DFT results

PBE0-D3(BJ) run on gaseous Bi(OH) finished: Bi-L bond length (L bound through O) = 2.073 Å, IAO charge on the central Bi = 0.46 e, q(Bi) of the central atom from Bader analysis = 0.58 e
r2SCAN meta-GGA run on amorphous In-Ga-Zn oxide (In:Ga:Zn = 4:1:1), O atom (bonded to 2 In and 2 Ga at 1.88 to 2.63 Å), defect-free, quenched sample 2 (remark: such values missed their lab check; a learned potential made the glass) finished: ¹⁷O C_Q = 4.06 MHz, asymmetry parameter of the nuclear quadrupole interaction = 0.64